wurtzite CdTe (P63mc), uniaxially strained by +1% along [1-100] by SevenNet-0 (machine-learned potential) => elastic strain energy 0.309 meV atom⁻¹, uniaxial stress σ (positive in tension) 0.276 GPa
MgZnO2 (Pmc21), +0.8% uniaxial strain along [100] by DFT (LDA) => elastic strain energy 0.287 meV atom⁻¹, uniaxial stress σ (positive in tension) 0.987 GPa
Sn2Ge2SSe3, sheet, +1% biaxial strain in its plane by rev-vdW-DF2 => elastic strain energy 1.093 meV atom⁻¹, average in-plane stress σ2D (+ tensile, − compressive) 0.913 N/m
orthorhombic WV3O8 (Pmmm), [010]–[001] shear strain: +2.25% by PET-OMat-S (machine-learned potential) (remark: doubtful: it relaxed to a cell whose proportions differ from the given one's by over 8%) => elastic strain energy 0.893 meV atom⁻¹, shear stress σs 1.142 GPa
trigonal HfZrMo4N6 (P3m1), +1.6% biaxial strain parallel to (0001) by PET-OMat-S (machine-learned potential) => elastic strain energy 6.743 meV atom⁻¹, direction-averaged in-plane stress σip (positive for tension) 6.030 GPa
cubic Sr2MgIrO6 (Fm-3m), +1% biaxial strain parallel to (111) by PET-OMat-S (machine-learned potential) => elastic strain energy 1.799 meV atom⁻¹, direction-averaged in-plane stress σip (positive for tension) 2.291 GPa
orthorhombic CrWN2 (Pmm2), uniaxially strained by +1% along [010] by MACE-MPA-0 (machine-learned potential) => elastic strain energy 1.304 meV atom⁻¹, uniaxial stress σ (positive in tension) 4.641 GPa
tetragonal HfZrCu2Si4 (P4mm), -2% biaxial strain parallel to (001) by PET-OMat-S (machine-learned potential) => elastic strain energy 9.807 meV atom⁻¹, direction-averaged in-plane stress σip (positive for tension) -5.033 GPa
monoclinic SnSi5C6 (C2), +1.6% biaxial strain parallel to (100) by SevenNet-0 (machine-learned potential) => elastic strain energy 7.715 meV atom⁻¹, direction-averaged in-plane stress σip (positive for tension) 6.711 GPa
orthorhombic perovskite NaMgF3, +0.75% biaxial strain parallel to (001) by PET-OMat-S+D3(BJ) (machine-learned potential) => elastic strain energy 0.601 meV atom⁻¹, direction-averaged in-plane stress σip (positive for tension) 1.101 GPa
AlOCl (Pmmn), -1% uniaxial strain along [100] by r²SCAN+rVV10 => elastic strain energy 1.045 meV atom⁻¹, uniaxial stress σ (positive in tension) -2.090 GPa
hexagonal ordered W0.75Mo0.25S2 (P-6m2), +1.5% biaxial strain parallel to (0001) by PET-OMAD-S+D3(BJ) (machine-learned potential) => elastic strain energy 7.170 meV atom⁻¹, direction-averaged in-plane stress σip (positive for tension) 4.524 GPa
X1-Lu2SiO5, -2.25% biaxial strain parallel to (001) by PET-OMat-S (machine-learned potential) => elastic strain energy 12.71 meV atom⁻¹, direction-averaged in-plane stress σip (positive for tension) -6.356 GPa
tetragonal BaTiO3 (P4mm), -4.5% uniaxial strain along [001] by SevenNet-0 (machine-learned potential) => elastic strain energy 5.032 meV atom⁻¹, uniaxial stress σ (positive in tension) -2.971 GPa
BiNbS2Se2, free-standing 2D crystal, strained +1.5% along both in-plane axes by PET-MAD-S 1.6+D3(BJ) (machine-learned potential) => elastic strain energy 3.948 meV atom⁻¹, average in-plane stress σ2D (+ tensile, − compressive) 0.962 N/m
HfTiO4 (Pc), -1.5% uniaxial strain along [001] by DFT (PBEsol) => elastic strain energy 2.512 meV atom⁻¹, uniaxial stress σ (positive in tension) -4.839 GPa
monoclinic InGa6AlN8 (Pm), under biaxial strain of +1% in the (010) plane, other dimensions fixed by DFT (r2SCAN) => elastic strain energy 3.282 meV atom⁻¹, direction-averaged in-plane stress σip (positive for tension) 4.396 GPa
Sn2GeTe3 (P-3m1), +1% uniaxial strain along [0001] by DFT (r2SCAN) (remark: doubtful) => elastic strain energy 0.408 meV atom⁻¹
orthorhombic Nb2WRuO8 (Cmm2), +1% biaxial strain parallel to (001) by DFT (PBE) => elastic strain energy 2.856 meV atom⁻¹, direction-averaged in-plane stress σip (positive for tension) 4.283 GPa
orthorhombic AlBN2 (Imm2), ε = +1.6% along [010], all other strain components zero by PBE+D3(BJ) => elastic strain energy 0.272 meV atom⁻¹, uniaxial stress σ (positive in tension) 0.551 GPa
Ti4AgCu3 (Amm2), -1% biaxial strain in the (001) plane by PET-MAD-S 1.6 (machine-learned potential) => elastic strain energy 1.364 meV atom⁻¹, direction-averaged in-plane stress σip (positive for tension) -1.455 GPa
hexagonal LuPdIn (P-62m), +1% biaxial strain parallel to (0001) by DFT (r2SCAN) (remark: doubtful) => elastic strain energy 2.120 meV atom⁻¹
rhombohedral CaBi2SnO6 (R-3), under biaxial strain of +1.5% in the (0001) plane, other dimensions fixed by AM05 => elastic strain energy 4.012 meV atom⁻¹, direction-averaged in-plane stress σip (positive for tension) 3.036 GPa
rhombohedral ZnSiN2 (R3m), under biaxial strain of +1.6% in the (0001) plane, other dimensions fixed by PET-OMAD-S (machine-learned potential) => elastic strain energy 6.966 meV atom⁻¹, direction-averaged in-plane stress σip (positive for tension) 6.550 GPa
trigonal SnGeSSe3 (P3m1), ε = +2% along [1-100], all other strain components zero by r²SCAN+D3(BJ) => elastic strain energy 3.456 meV atom⁻¹, uniaxial stress σ (positive in tension) 2.360 GPa
orthorhombic MgZn2O3 (Cmc21), -1.5% biaxial strain parallel to (001) by rigid-ion Morse (force field) => elastic strain energy 2.941 meV atom⁻¹, direction-averaged in-plane stress σip (positive for tension) -2.751 GPa
HgZnSe2 (P3m1), +2% uniaxial strain along [0001] by DFT (PBE) => elastic strain energy 2.175 meV atom⁻¹, uniaxial stress σ (positive in tension) 1.261 GPa
orthorhombic ordered Hf0.75Zr0.25O2 (Pmm2), uniaxially strained by +1% along [010] by DFT (PBE) => elastic strain energy 0.707 meV atom⁻¹, uniaxial stress σ (positive in tension) 2.099 GPa
trigonal GeSi2 (P3m1), uniaxially strained by -2% along [0001] by PET-OMat-S (machine-learned potential) => elastic strain energy 4.247 meV atom⁻¹, uniaxial stress σ (positive in tension) -3.211 GPa
Mn2SSe (P-6m2), -1% uniaxial strain along [1-100] by SevenNet-l3i5 (machine-learned potential) (remark: doubtful: it relaxed to a cell whose proportions differ from the given one's by over 8%) => elastic strain energy 0.541 meV atom⁻¹, uniaxial stress σ (positive in tension) -0.967 GPa
rhombohedral ordered HgSe0.5Te0.5 (R3m), under biaxial strain of +3% in the (10-10) plane, other dimensions fixed by DFT (PBEsol) => elastic strain energy 16.98 meV atom⁻¹, direction-averaged in-plane stress σip (positive for tension) 2.684 GPa
cubic Cs3Sb (Fm-3m), +2.4% uniaxial strain along [110], other dimensions held by PET-OMAD-S (machine-learned potential) => elastic strain energy 0.888 meV atom⁻¹, uniaxial stress σ (positive in tension) 0.350 GPa